Calculated properties

- a Si dangling bond (backed by two Si and one O) with added OH near the interface of Al2O3 on Si(001), 0.6 Å into the Si from interface 2, the lower (001) face of Si against Al2O3: HSE06 (remark: one site in one model; the site was built around H, so may be tight; a lower structure may be missing; the passivant also bonds to other atoms; not checked against measurements) E_b (positive if bound) relative to an isolated OH radical at fixed charge 0 5.10 eV, binding energy (positive if bound) relative to a free OH radical (Fermi level at the VBM of Si) 4.80 eV, binding energy (positive if bound) relative to a free OH radical (Fermi level at mid-gap of Si) 5.05 eV, binding energy (positive if bound) relative to a free OH radical (Fermi level at the CBM of Si) 4.48 eV